We ran CCSD(T)//PBE0-D3(BJ) on the gas-phase reaction SiH2(CH3)2 → Si(CH3)2 + H2 (remark: the same calculation in ωB97M-V missed its lab check on main-group barriers) and found that its enthalpy barrier at 298 K for one step is 276.2 kJ/mol.